First-principles data

Calculations on monoclinic Sc<sub>3</sub>SeS [P2/m] with DFT (PBEsol) yield a lowest optical phonon at the zone centre (negative if imaginary) of 106.1 cm⁻¹.
Calculations on BaMgAl3 [I-4m2] (+1% uniaxial strain along [100]) with SevenNet-l3i5 (machine-learned potential) yield a lowest optical phonon at the zone centre (negative if imaginary) of 83.85 cm⁻¹.
Calculations on orthorhombic Cs<sub>2</sub>H<sub>2</sub>FBr<sub>3</sub> [Fmm2] with hybrid DFT (HSE06) yield a lowest optical phonon at the zone centre (negative if imaginary) of -30.38 cm⁻¹.
With DFT (PBEsol), we obtain for tetragonal ZnSc<sub>2</sub>SnN<sub>4</sub> [I-4] a lowest optical phonon at the zone centre (negative if imaginary) of 151.6 cm⁻¹.